crystal & space group & theory & volume [Å³ per atom] \\
\hline
AlZrTaO6 & P42nm & hybrid DFT (HSE06) & 11.1 \\